Crystal; Case; Functional; Remark; Calculated mean energy of the lowest majority-spin Mo d level in the gap above the valence band edge [eV]; Calculated bottom of the lowest majority-spin Mo d level in the gap (above the valence band edge) [eV]; Calculated upper edge of the lowest majority-spin Mo d impurity band in the gap above the valence band edge [eV]; Occupancy of the lowest-lying majority-spin Mo d gap state [%]; Share on Mo of the lowest majority-spin Mo d level in the gap [%]
substitutionally Mo-doped MgZnO2 (Pmc21, 6.25% of Zn sites, 1.3×10²¹ cm⁻³); ordered alloy, periodic array of neutral dopants, at the undoped r2SCAN lattice, site symmetry 1, no spin-orbit coupling; TASK on r²SCAN geometries; "not checked against measurements; another form is close in energy, and other methods may prefer it"; 2.05; 2.05; 2.05; 100; 80